Formula & Space group & System & Theory & Remark & Result \\
\hline
Cu$_2$ZnBr$_2$I$_2$ & P1 & - & GGA-PBEsol & - & lowest optical phonon frequency at Γ (imaginary shown as negative) 50.88 cm-1; direction-averaged optical dielectric constant 5.394; static refractive index n(0) averaged over directions 2.322 \\
RaBi$_2$O$_6$ & P$\bar{3}$1m & - & PET-MAD-S 1.6 (machine-learned potential) & - & lowest optical phonon frequency at Γ (imaginary shown as negative) 83.75 cm-1 \\
PtNi2Si4 & R-3m & - & GFN1-xTB (tight binding) & - & lowest optical phonon frequency at Γ (imaginary shown as negative) 42.84 cm-1 \\
Ta$_4$Nb$_5$ & I4/mmm & - & PET-OMAD-S (machine-learned potential) & - & lowest optical phonon frequency at Γ (imaginary shown as negative) 74.64 cm-1 \\
ordered PbCdS$_{1.5}$Se$_{0.5}$ & Pmm2 & - & GGA-PBEsol & - & lowest optical phonon frequency at Γ (imaginary shown as negative) 13.05 cm-1; strong-absorption onset (α = 10 μm⁻¹) 2.073 eV; reflectance R at λ = 589 nm 32.20 %; refractive index at 589 nm 3.541; extinction coefficient at 589 nm 0.518; refractive index at 193 nm 1.287 \\
SnH$_3$Br & Cmc2$_1$ & - & PBEsol+D3(BJ) & - & lowest optical phonon frequency at Γ (imaginary shown as negative) 25.93 cm-1 \\
ordered Hf$_{0.5}$Zr$_{0.5}$Si & P4/mmm & +3% strain along the [100] axis, no transverse cell relaxation & SevenNet-l3i5 (machine-learned potential) & - & lowest optical phonon frequency at Γ (imaginary shown as negative) 79.83 cm-1 \\
C$_{10}$H$_4$N$_2$S$_2$ & P$\bar{1}$ & pressure: 2 GPa & HSE06+D3(BJ) & - & lowest optical phonon frequency at Γ (imaginary shown as negative) 69.56 cm-1 \\
TiMnIrNi & P42/mmc & - & GGA-PBEsol & doubtful: it relaxed to a cell whose proportions differ from the given one's by over 8% & lowest optical phonon frequency at Γ (imaginary shown as negative) 112.1 cm-1 \\
ZrNbRu$_2$Co$_2$ & Imm2 & - & GGA-PBEsol & - & lowest optical phonon frequency at Γ (imaginary shown as negative) -78.01 cm-1 \\
Hf$_5$Pt$_4$Au & P4/mmm & - & GGA-PBEsol & - & lowest optical phonon frequency at Γ (imaginary shown as negative) 29.96 cm-1 \\
C$_4$H$_6$N$_4$O$_4$ & R$\bar{3}$ & - & rVV10 & - & lowest optical phonon frequency at Γ (imaginary shown as negative) 47.78 cm-1 \\
Cs$_2$Cd$_2$PBi & P4mm & - & LDA & - & lowest optical phonon frequency at Γ (imaginary shown as negative) 45.51 cm-1 \\
CaLaAuCu & F$\bar{4}$3m & - & GGA-PBEsol & - & lowest optical phonon frequency at Γ (imaginary shown as negative) 56.98 cm-1 \\
Y$_2$PdAu$_3$Ga$_4$ & P$\bar{4}$m2 & - & PET-OMat-S (machine-learned potential) & - & lowest optical phonon frequency at Γ (imaginary shown as negative) 39.69 cm-1 \\
NaHgPS$_4$ & I$\bar{4}$ & - & PET-MAD-S 1.6+D3(BJ) (machine-learned potential) & - & lowest optical phonon frequency at Γ (imaginary shown as negative) 14.40 cm-1 \\
ordered Rb$_{0.5}$Li$_{1.5}$S & C2/m & - & SevenNet-0+D3(BJ) (machine-learned potential) & - & lowest optical phonon frequency at Γ (imaginary shown as negative) 53.35 cm-1 \\
Co$_2$NiSn & P4/mmm & - & HSE06 & doubtful: it relaxed to a cell whose proportions differ from the given one's by over 8% & lowest optical phonon frequency at Γ (imaginary shown as negative) 119.2 cm-1 \\
IrCoSi & P4/nmm & - & r²SCAN & - & lowest optical phonon frequency at Γ (imaginary shown as negative) 75.77 cm-1 \\
WMoPt2 & Cmmm & - & EAM (force field) & - & lowest optical phonon frequency at Γ (imaginary shown as negative) -27.41 cm-1 \\
ZrTa$_2$SiC$_4$ & P3m1 & - & HSE06 & - & lowest optical phonon frequency at Γ (imaginary shown as negative) 65.79 cm-1 \\
Pb2RuTaO6 & P4/mmm & - & SevenNet-l3i5 (machine-learned potential) & - & lowest optical phonon frequency at Γ (imaginary shown as negative) -44.11 cm-1 \\
YbCd$_2$P$_2$ & P$\bar{3}$m1 & - & GGA-PBEsol & - & lowest optical phonon frequency at Γ (imaginary shown as negative) 81.17 cm-1 \\
Na2LiPSe4 & I-4 & - & PET-OMat-S (machine-learned potential) & - & lowest optical phonon frequency at Γ (imaginary shown as negative) 39.97 cm-1 \\
Ti2TaCu3 & Cmmm & - & PET-MAD-S 1.6 (machine-learned potential) & - & lowest optical phonon frequency at Γ (imaginary shown as negative) 114.3 cm-1 \\
ScCo2TaO6 & R3 & - & PET-OMat-S (machine-learned potential) & - & lowest optical phonon frequency at Γ (imaginary shown as negative) 115.2 cm-1 \\
C$_{28}$H$_{20}$N$_2$O$_2$S$_2$ & P2$_1$/c & pressure: 2 GPa & PET-MAD-S 1.6+D3(BJ) (machine-learned potential) & - & lowest optical phonon frequency at Γ (imaginary shown as negative) 37.27 cm-1 \\
Mg$_4$LaIn$_3$ & P4/mmm & - & HSE06 & - & lowest optical phonon frequency at Γ (imaginary shown as negative) 53.29 cm-1 \\
Ag$_4$Y$_3$SbO$_4$S$_4$ & I4mm & - & SevenNet-0 (machine-learned potential) & - & lowest optical phonon frequency at Γ (imaginary shown as negative) -51.40 cm-1 \\
CeBiTe & P4/nmm & - & PET-OMat-S (machine-learned potential) & - & lowest optical phonon frequency at Γ (imaginary shown as negative) 46.95 cm-1 \\
ordered Mg$_{0.25}$Zn$_{0.75}$Se & P3m1 & - & GGA-PBEsol & - & lowest optical phonon frequency at Γ (imaginary shown as negative) 39.31 cm-1; direction-averaged optical dielectric constant 6.635; static refractive index n(0) averaged over directions 2.576 \\
C$_{18}$H$_{19}$Br$_2$FeN$_6$O$_3$S$_2$ & Cc & - & rVV10 & - & lowest optical phonon frequency at Γ (imaginary shown as negative) 17.18 cm-1 \\